ZrBi2SnO6 (space group R3)
functional: r2SCAN
formation enthalpy: -1.9 eV per atom